Simulation summary

| formula | system | functional | remark | result |
|---|---|---|---|---|
| substitutional Hf atom in the top layer of Ru(0001) | - | r²SCAN+rVV10 on rescaled rev-vdW-DF2 geometries | the same calculation in rev-vdW-DF2 missed its lab check on pure metals | substitutional formation energy E_form (Hf supplied by solid hafnium, Ru removed to solid ruthenium) -1.71 eV; energy of the impurity at this site relative to the same kind of site 4.2 Å deep (negative means more stable here) -1.10 eV |
| B in place of one Si atom in the top plane of the Ni/Si-terminated NiSi(010) surface | axes b < a < c | RPBE on rescaled rev-vdW-DF2 geometries | the same calculation in rev-vdW-DF2 missed its lab check on pure metals; run without spin, though it may be magnetic | reaction energy of B-for-Si substitution by BH3 gas, with 3/2 H2(g) and solid Si as by-products 0.01 eV; energy of the impurity at this site relative to the same kind of site 5.0 Å deep (negative means more stable here) -0.37 eV |
| substitutional Cu on one Si site 1.9 Å below the Si-terminated PtSi(011) surface | indices refer to a cell with b < a < c | RPBE on rescaled rev-vdW-DF2 geometries | the same calculation in rev-vdW-DF2 missed its lab check on pure metals | substitutional formation energy E_form (Cu supplied by solid copper, Si removed to solid silicon) 0.87 eV; energy of the impurity at this site relative to the same kind of site 5.1 Å deep (negative means more stable here) 0.35 eV |
| Cl in place of one Mo atom 2.4 Å below the Si-terminated Mo3Si(110) surface | - | r²SCAN+rVV10 on rescaled rev-vdW-DF2 geometries | the same calculation in rev-vdW-DF2 missed its lab check on pure metals; metastable, as a structure with a displaced host atom lies over 1 eV lower | formation energy of substitutional Cl on the Mo site relative to HCl(g) − 1/2 H2(g) and Mo(s) 4.85 eV; energy of the impurity at this site relative to the same kind of site 4.1 Å deep (negative means more stable here) 0.22 eV |
| W in place of one Co atom 2.1 Å below the Al/Co-terminated CoAl(110) surface | - | BEEF-vdW on rescaled rev-vdW-DF2 geometries | the same calculation in rev-vdW-DF2 missed its lab check on pure metals | incorporation energy of W in place of Co with respect to crystalline W and ferromagnetic crystalline Co 2.09 eV; energy of the impurity at this site relative to the same kind of site 4.1 Å deep (negative means more stable here) -0.88 eV |
| I in place of one Mo atom 4.6 Å below the Si-terminated hexagonal MoSi2(10-11) surface | - | r²SCAN+rVV10 on rescaled rev-vdW-DF2 geometries | the same calculation in rev-vdW-DF2 missed its lab check on pure metals; metastable, as a structure with a displaced host atom lies lower | formation energy of substitutional I on the Mo site relative to HI(g) − 1/2 H2(g) and Mo(s) 8.03 eV |
| substitutional P impurity at a lattice site 1.2 Å beneath the (110) surface of Cu | off-site relaxation of P | RPBE on rescaled rev-vdW-DF2 geometries | the same calculation in rev-vdW-DF2 missed its lab check on pure metals | reaction energy of P-for-Cu substitution by PH3 gas, with 3/2 H2(g) and solid Cu as by-products -0.12 eV; energy of the impurity at this site relative to the same kind of site 3.7 Å deep (negative means more stable here) -0.49 eV |
| Al-terminated θ-CuAl2(001) surface with one Al atom at 4.7 Å depth replaced by S | off-site relaxation of S | rev-vdW-DF2 | this method missed its lab check on pure metals | substitution energy of S for Al (S referenced to gas-phase H2S minus H2, Al to solid Al) 0.41 eV |
| substitutional Si impurity at a lattice site 4.5 Å beneath the (111) surface of Pd | - | RPBE on rescaled rev-vdW-DF2 geometries | the same calculation in rev-vdW-DF2 missed its lab check on pure metals | substitutional formation energy E_form (Si supplied by solid silicon, Pd removed to solid palladium) -1.83 eV |
| ferromagnetic Co(0001) with one Co atom at a depth of 1.9 Å replaced by B | - | r²SCAN+rVV10 on rescaled rev-vdW-DF2 geometries | the same calculation in rev-vdW-DF2 missed its lab check on pure metals | E_sub (B from BH3(g) − 3/2 H2(g), Co to FM bulk Co) 0.09 eV; energy of the impurity at this site relative to the same kind of site 4.0 Å deep (negative means more stable here) 0.13 eV |
| substitutional S on one Si site 4.6 Å below the Si-terminated NiSi2(111) surface | - | r²SCAN+rVV10 on rescaled rev-vdW-DF2 geometries | the same calculation in rev-vdW-DF2 missed its lab check on pure metals | substitution energy of S for Si (S referenced to gas-phase H2S minus H2, Si to solid Si) 1.57 eV |
| substitutional W on one Si site 1.9 Å below the Si-terminated TaSi2(10-12) surface | - | BEEF-vdW on rescaled rev-vdW-DF2 geometries | the same calculation in rev-vdW-DF2 missed its lab check on pure metals | substitutional formation energy E_form (W supplied by solid tungsten, Si removed to solid silicon) 2.06 eV; energy of the impurity at this site relative to the same kind of site 4.2 Å deep (negative means more stable here) -0.28 eV |
| substitutional Cl at the Al site 4.2 Å below the Al/Ru-terminated RuAl(110) surface | - | rev-vdW-DF2 | this method missed its lab check on pure metals | formation energy of substitutional Cl on the Al site relative to HCl(g) − 1/2 H2(g) and Al(s) 4.71 eV |
| substitutional O at the Ti site 0.6 Å below the Si/Ti-terminated C54-TiSi2(131) surface | lattice parameters a < b < c, O moves off the lattice site on relaxation | RPBE on rescaled rev-vdW-DF2 geometries | the same calculation in rev-vdW-DF2 missed its lab check on pure metals; metastable, as the impurity lies lower away from the site | substitution energy of O for Ti (O referenced to gas-phase H2O minus H2, Ti to solid Ti) 1.55 eV; energy of the impurity at this site relative to the same kind of site 4.6 Å deep (negative means more stable here) -2.16 eV |
| substitutional Ru on one Si site 1.9 Å below the Si-terminated NbSi2(10-12) surface | - | RPBE on rescaled rev-vdW-DF2 geometries | the same calculation in rev-vdW-DF2 missed its lab check on pure metals | substitutional formation energy E_form (Ru supplied by solid ruthenium, Si removed to solid silicon) 1.25 eV; energy of the impurity at this site relative to the same kind of site 4.1 Å deep (negative means more stable here) -0.53 eV |
| substitutional As on one Al site 5.4 Å below the Al-terminated Al3Ti(110) surface | - | rev-vdW-DF2 | this method missed its lab check on pure metals | reaction energy of As-for-Al substitution by AsH3 gas, with 3/2 H2(g) and solid Al as by-products -1.08 eV |
| Al/Ni-terminated NiAl(110) with one outermost Al atom replaced by As | - | r²SCAN+rVV10 on rescaled rev-vdW-DF2 geometries | the same calculation in rev-vdW-DF2 missed its lab check on pure metals | reaction energy of As-for-Al substitution by AsH3 gas, with 3/2 H2(g) and solid Al as by-products -0.43 eV; energy of the impurity at this site relative to the same kind of site 4.2 Å deep (negative means more stable here) -1.62 eV |
| substitutional Nb on one Si site 4.5 Å below the Si-terminated CoSi2(111) surface | - | BEEF-vdW on rescaled rev-vdW-DF2 geometries | the same calculation in rev-vdW-DF2 missed its lab check on pure metals; the thin clean slab is slightly more stable with its upper planes slid | substitutional formation energy E_form (Nb supplied by solid niobium, Si removed to solid silicon) 0.53 eV; energy of the impurity at this site relative to the same kind of site 6.1 Å deep (negative means more stable here) 0.02 eV |
| single Ti-for-Si substitution in the terminating Co/Si plane of CoSi(100) | - | r²SCAN+rVV10 on rescaled rev-vdW-DF2 geometries | the same calculation in rev-vdW-DF2 missed its lab check on pure metals; the slab may have a lower magnetic state; the clean slab may be magnetic | substitutional formation energy E_form (Ti supplied by solid titanium, Si removed to solid silicon) 0.20 eV |
| substitutional Mg atom in the top layer of Rh(100) | - | RPBE on rescaled rev-vdW-DF2 geometries | the same calculation in rev-vdW-DF2 missed its lab check on pure metals | substitutional formation energy E_form (Mg supplied by solid magnesium, Rh removed to solid rhodium) -1.39 eV; energy of the impurity at this site relative to the same kind of site 3.7 Å deep (negative means more stable here) -0.73 eV |
| substitutional O on one Al site 5.3 Å below the Al-terminated Al3Ta(110) surface | off-site relaxation of O | r²SCAN+rVV10 on rescaled rev-vdW-DF2 geometries | the same calculation in rev-vdW-DF2 missed its lab check on pure metals | substitution energy of O for Al (O referenced to gas-phase H2O minus H2, Al to solid Al) 2.57 eV |
| Sb_Si in WSi2(112) (tetragonal phase, Si termination, depth 0.5 Å) | - | r²SCAN+rVV10 on rescaled rev-vdW-DF2 geometries | the same calculation in rev-vdW-DF2 missed its lab check on pure metals | reaction energy of Sb-for-Si substitution by SbH3 gas, with 3/2 H2(g) and solid Si as by-products -1.42 eV; energy of the impurity at this site relative to the same kind of site 4.4 Å deep (negative means more stable here) -2.15 eV |
| Hf in place of one Si atom in the top plane of the Ru/Si-terminated CsCl-type RuSi(110) surface | - | BEEF-vdW on rescaled rev-vdW-DF2 geometries | the same calculation in rev-vdW-DF2 missed its lab check on pure metals | substitutional formation energy E_form (Hf supplied by solid hafnium, Si removed to solid silicon) -0.59 eV; energy of the impurity at this site relative to the same kind of site 4.2 Å deep (negative means more stable here) -0.25 eV |